Computed values

[rVV10] C26H12Se8 in P-1, on the lattice of C26H12S8 (remark: doubtful): hole mass (harmonic mean over directions) = 0.799 m_e
[r2SCAN meta-GGA] ZrAl3-type Pd3In in I4/mmm, +1% equibiaxial strain in (001): lattice constant a = 4.130 Å, lattice constant c = 15.13 Å, density = 11.17 g/cm³, mean distance to the nearest neighbour = 2.796 Å, shortest distance from Pd to its first shell of neighbours = 2.792 Å, longest distance from Pd to its first shell of neighbours = 2.920 Å
[rev-vdW-DF2] ordered In0.125Ga0.875Se0.625S0.375 in P3m1, 3 GPa: hole mass (harmonic mean over directions) = 0.222 m_e
[mBEEF] Cu2CrSe4 in Ama2 (remark: doubtful: it includes the strain energy of another functional's geometry): energy relative to the I-42m order = 109.3 meV/atom
[PBEsol+SOC] rhombohedral V2O3: net moment = 0.48 μB per atom
[HSE06 hybrid DFT] LaRhIn4Si2 in P4/mmm: density of states within about 0.2 eV of the Fermi level = 0.234 states/eV per atom, shear modulus (Hill average) = 30.12 GPa, Young's modulus (Hill average) = 80.70 GPa, elastic constant C11 = 110.0 GPa, elastic constant C12 = 72.88 GPa, elastic constant C13 = 65.07 GPa
[DFT (PBEsol)] TaCoNi2Si5 in Imm2: energy of formation = -0.47 eV per atom
[r2SCAN meta-GGA] BaPbTi2O6 in Amm2: lattice constant a = 7.881 Å, lattice constant b = 5.662 Å, lattice constant c = 5.725 Å, density = 6.972 g/cm³, mean distance to the nearest neighbour = 2.034 Å, shortest distance from O to its first shell of neighbours = 1.858 Å